Simulation summary

* CsSb2O4(PO4) (space group C2/m): r2SCAN+rVV10 modulus of rigidity 49 GPa, E 123 GPa